DFT results

When a single Ru adatom on the Ta_0.75Cu_0.25 top layer of Ta(110) is calculated with r2SCAN+rVV10 (remark: not checked against measurements; the added element's arrangement is assumed), the surface migration energy by the hopping mechanism, easiest direction is 1.094 eV and the adatom–substrate atom exchange barrier is 0.593 eV.
We ran DD-RSH-CAM on N on Se's site in GeAsSe [Pnna] and found that its d_min(N–Ge), q = +1 is 1.90 Å, its nitrogen displacement from the lattice site in the +1 charge state is 1.37 Å, its d_min(N–Ge), q = 0 is 1.84 Å, its nitrogen displacement from the lattice site in the 0 charge state is 0.69 Å, its d_min(N–Ge), q = -1 is 1.80 Å and its nitrogen displacement from the lattice site in the -1 charge state is 0.50 Å.
When wurtzite AlN alloyed with Zn and V at 16.7% and 8.33% of the cation sites, respectively (zero stress, single Al36Zn8V4N48 SQS, homogeneous polarization switching via the nonpolar h-BN-like phase) is calculated with LDA (remark: not checked against measurements; a structure has almost no gap, so the k-mesh may be too coarse), the ferroelectric switching barrier is 186.2 meV per formula unit and the energy of the switched state relative to the initial state, with the dopant sites unchanged is 3.7 meV per formula unit.
We ran binary-encounter-Bethe (BEB) theory on Hartree-Fock orbitals with an ωB97M-V threshold on gaseous IrO(OH) (name: hydroxooxoiridium) (remark: not checked against measurements; Hartree-Fock's electronic state may differ from DFT's) and found that its peak value of the total electron ionisation cross-section Q_ion is 7.93 Å² and its electron impact energy at maximum σ_ion is 89 eV.
When a surface Ru atom (bonded to H and 9 Ru; 1.2 Å below the adsorbate-free surface's top heavy atom) beside the adsorbed product of the step H2O → OH* + H* (H2O dissociates at a bond to H) on 0.25 ML O(hcp)/Ru(0001)-(2×2) (coverage 0.99 × 10¹⁴ cm⁻²) is calculated with PBEsol ΔSCF on r2SCAN+rVV10 geometries (remark: the product may have lower forms), the Ru 3d5/2 binding energy (referenced to the Fermi level, calibrated to one measured line) is 279.55 eV and the Ru 3d5/2 BE shift from the substrate signal is -0.44 eV.
We ran r2SCAN on Pca2₁ ZrO2 with 6.25% Ce on the cation sites (single-domain (111) epitaxial film at +3% in-plane biaxial strain, single Zr30Ce2O64 SQS, 1 ∥ long axis, 3 ∥ polarization defined relative to the fluorite phase) (remark: not checked against measurements; the polar phase is strongly distorted) and found that its piezoelectric charge constant d33,f of a clamped film, perpendicular to the film plane is 4.46 pm/V.
When a Cl atom (bonded to 2 Ga of the surface) of the adsorbed product of the step MoO2Cl2 → MoO2Cl* + Cl* on bare β-Ga2O3(010) (coverage 0.73 per nm²) is calculated with HSE06 ΔSCF on r2SCAN+rVV10 geometries (remark: its lab check passed, but had no case like this; the surface is metastable, as it has a lower form; the product may have lower forms), the Cl 2p3/2 core-electron binding energy (CEBE) from the adsorbate-free substrate's vacuum level on a scale anchored to one measured line is 205.47 eV.
When the MoH2Cl3⁻ + Cl dissociation channel of electron attachment to an isolated MoH2Cl4 molecule is calculated with B2GP-PLYP-D3(BJ)//ωB97X-D3(BJ) (remark: not checked against measurements; the neutral has a lower form), the thermochemical onset at 0 K is -0.46 eV.
When the wet-etch step in which HF2⁻(aq) breaks the Si-Si bond of SiH(GeH3)(SiH3)-SiH3 (cluster model of SiGe) (plus 3 explicit H2O, etchant conc. 1 M, proceeding directly with no adduct on a path other than the lowest found) is calculated with PBE0-D3(BJ)/SMD//B3LYP-D4 (remark: this method missed its lab check), the overall free-energy barrier ΔG‡ (25 °C, largest climb from the reactants or any earlier minimum) is 143.8 kJ mol⁻¹.
When the aqueous complexation reaction [Ga(C3H4N2)(H2O)5]3+ + C3H4N2 = [Ga(C3H4N2)2(H2O)4]3+ + H2O (ligand, in any protonation state: imidazole) is calculated with r2SCAN-D4/SMD//B3LYP-D4 with 12 explicit outer waters (remark: the same calculation in ωB97M-V/SMD missed its lab check; the method's mean absolute error on like measurements is 1.9 log units), the log K for binding at 25 °C is 3.2.
We ran ωB97M-V/C-PCM//B3LYP-D4 on the aqueous cleavage of the Si-O bond of Si(OSiH3)F2-OSiH3 (a cluster model of SiO2) by HF with acetic acid (3 further explicit waters, etchant at 1 mol/L, its parts already together, associative path) (remark: this method missed its lab check) and found that its ΔGRC relative to isolated reactants (T = 25 °C) is 36.1 kJ mol⁻¹, its first transition-state free energy referenced to the reactants at infinite separation (silicon–fluorine bond formation, 25 °C) is 56.1 kJ mol⁻¹, its free energy of the adduct intermediate relative to the isolated reactants at 25 °C is 21.6 kJ mol⁻¹ and its Gibbs free energy of the product complex relative to the separated reactants at 25 °C is 55.1 kJ mol⁻¹.
We ran PBE0-D3(BJ)//ωB97X-D3(BJ) on the unimolecular decomposition of GaH2(AsH3)(g) to GaH(AsH3)(g) and H(g) (remark: not checked against measurements) and found that its bond dissociation energy at 0 K is 1.84 eV.
When cyclo[CCHCHCHCHCH](ads) on Ir(211) is calculated with optB88-vdW//rev-vdW-DF2 (remark: the same calculation in rev-vdW-DF2 missed its lab check), the formation energy relative to CH4(g) and H2(g) is 4.80 eV.
When Pca2₁ Hf0.25Zr0.75O2 with 3.12% Ca on cation sites, compensated by vacancies on 1.56% of O sites (zero external stress, one Zr24Hf7CaO63 SQS supercell, one domain, index 1 for the long axis and 3 for the polar axis, pointing along P relative to fluorite) is calculated with r2SCAN+rVV10 (remark: not checked against measurements), the elastic tensor component C11 is 370 GPa, the elastic tensor component C22 is 379 GPa, the elastic tensor component C33 is 376 GPa, the elastic tensor component C23 is 126 GPa, the elastic tensor component C13 is 115 GPa and the elastic tensor component C12 is 147 GPa.
When CH3CH2CH3 adsorbed on Al/Ni-terminated NiAl(110) is calculated with rev-vdW-DF2, the ΔZPE_ads is 0 eV, the adsorbate net charge from Bader charge analysis is -0.06 e, the ΔWF on adsorption, 0.94 nm² per adsorbate is -0.15 eV and the highest adsorbate normal-mode frequency (harmonic approximation) is 2995 cm⁻¹.
When a free-standing (101) film of 6 cation layers cut from tetragonal (P42/nmc) ZrO2 (indexed on a 3.6 × 3.6 × 5.2 Å cell, bare) is calculated with r2SCAN+rVV10 (remark: not checked against measurements), the mean QTAIM charge of the cations in cation plane 1 from the surface (top and bottom averaged) is 2.67 e, the mean QTAIM charge of the cations in cation plane 2 from the surface (top and bottom averaged) is 2.69 e and the mean QTAIM charge of the cations in cation plane 3 from the surface (top and bottom averaged) is 2.69 e.
We ran r2SCAN+rVV10 on rev-vdW-DF2 geometries on an ordered monolayer of the carboxylic acid C5H10O2 (R-COOH → RCOO* + H*, R = butyl, H* on a surface anion) on adsorbate-free Cu2O(111) (remark: not checked against measurements; a non-stoichiometric surface may be more stable; a small difference, which magnifies errors; at one density or more, not every molecule is bonded to the surface; at one density or more, protons moved, so the layer isn't quite the equation's product; at one density or more, includes a rearrangement of the surface) and found that its differential reaction energy per molecule from 3.23 to 4.84 molecules/nm² (negative = favorable) is -1.1 eV.
We ran r2SCAN on Gd-doped, O-deficient tetragonal Hf0.5Zr0.5O2 (P42/nmc) with Gd on 6.25% of cation sites and compensating vacancies on 1.56% of O sites (Hf15Zr15Gd2O63 SQS supercell, one configuration, matched to the polar phase's (111) plane at -2% biaxial strain, own lowest-energy orientation) (remark: the same calculation in r2SCAN+rVV10 missed its lab check; the tetragonal cell is distorted, and is tetragonal only on average) and found that its film energy relative to the polar orthorhombic phase (Pca2_1) film is -5.3 meV per formula unit.
When a C interstitial in monoclinic HfO2 is calculated with G0W0 from r2SCAN + r2SCAN relaxation energies (remark: a lower state may be missing; an unsure finite-size correction; the host's gap may be too narrow; not converged with the cell's size; not checked against measurements), the (4+/2+) transition level above the valence band is 2.04 eV.
We ran PBEsol on LuB2C2 [P4/mbm] (r2SCAN structure) and found that its vF (Fermi-surface average) is 8.49 ×10⁵ m/s.
We ran optB88-vdW//r2SCAN+rVV10 on the reaction MoO2Cl2 → MoO2Cl* + Cl* at a full inhibitor layer of aniline (bound by aniline → C6H6N* + ½ H2; 2.0 per nm²), less one molecule per cell, on Co (0001), bare (slab cell with a surface area of 1.47 nm²) (remark: not checked against measurements) and found that its reaction energy to the adsorbed products, relative to the separated reactants is -2.74 eV.
When N_i in a supercell of m-HfO2(001) between Ti3AlC(001) electrode slabs (in the terminating plane of the electrode at interface 1, density 7.5×10¹³ cm⁻²) is calculated with PBEsol (remark: one site in one model), the nitrogen Bader charge is -2.11 e.
When a regular carbon-carbon bond close to the polar-face 4H-SiC/SiO2 interface in model 4 (1.1 Å into the 4H-SiC from interface 1, the Si face, (0001), of 4H-SiC against SiO2, total charge 0, reaction: C-C + HCl → C-Cl + H-C) is calculated with RPBE (remark: one path at one site in one model; the end is hardly a minimum; not checked against measurements), the energy change from the isolated neutral site and gaseous HCl to the final state is 6.30 eV.
When the band of the O-H stretch of weakly hydrogen-bonded OH bonded to Hf and Si (one mode per cell) at the reacting site after the step Hf-O-H* + HfCl4 → Hf-O-HfCl3* + HCl (earlier: HfCl4 binds at O-H and loses Cl as HCl, then H2O replaces the grafted group's Cl with OH, releasing HCl (three times)) on α-cristobalite SiO2(101) with 4.9 single silanols per nm² (1.6 nm² cell) is calculated with r2SCAN+rVV10 (remark: the product may have lower forms), the average length of the stretching bonds is 0.979 Å, the bond-projected interatomic force constant in Cartesian coordinates is 42.9 eV/Å² and the hydrogen-bonded H···O separation is 2.30 Å.